crystal, symmetry, case, method, remark, result
rhombohedral GeSe, -, "2D sheet, 1 layer", LDA, -, formation energy per atom -0.1 eV per atom
MnP-type PdGe, "Pnma, #62", -, PBEsol, -, formation energy per atom -0.5 eV per atom
rhombohedral ordered Hf₀.₇₅Zr₀.₂₅N(112̄0) surface, "R3̄m, #166", 8.0 Å film, PBE, -, vacuum work function 3.6 eV
orthorhombic CoMoTi, "Ima2, #46", -, PBEsol, -, minimum optical phonon frequency ω_min at the Γ point (imaginary modes negative) 135.8 cm^-1
rhombohedral ordered Sn₀.₂Si₀.₈C, "R3m, #160", "C_Si⁰ defect (site 2 of 4), 30-atom cell, from the pure elements", r2SCAN, doubtful: it includes the strain energy of another functional's geometry, energy of formation 4.5 eV
trigonal MoTiS₂Te₂, "P3m1, #156", -, LDA, -, DOS within ~0.4 eV of E_F 0.469 states/eV per atom
monoclinic ordered In₀.₅Al₀.₅As₀.₇₅Sb₀.₂₅, "Pm, #6", -, PBEsol, -, bulk modulus 58 GPa
TiAu2, I4/mmm, "(001) surface, 12.7 Å film", AM05, -, total magnetic moment per atom 0.1 μB per atom